Simulation summary

Calculations on the (100) facet of tetragonal Ga1 Ir2 Si1 Sr1 (P4/nmm) (Ga1 Ir2 Si1 Sr1-terminated, with Ga1 Ir2 Si1 Sr1 beneath) with r2SCAN yield an outer atoms move out from slab middle (Sr) of 0.14 Å, an outer atoms move out from slab middle (Ga) of 0.06 Å and an outer atoms move out from slab middle (Si) of 0.01 Å.
Calculations on interstitial Mo (Mo_i) diffusion in Ga2 O3 (β-phase, q=+4, unpaired electrons: 2) with RPA+ on HSE06's orbitals (remark: r2SCAN's barrier changed by +0.31 eV from the smaller supercell to the larger, so it may not be converged in the cell's size; In r2SCAN a form with the displaced host atom further from the guest, or the host further rearranged, lies up to 0.3 eV below the lowest compact form; r2SCAN's value in the smaller cell, where this and the later corrections are taken, differs from the larger cell's by 0.32 eV; this method missed its lab check) yield a migration barrier (along [0 0 1]) of 1.37 eV.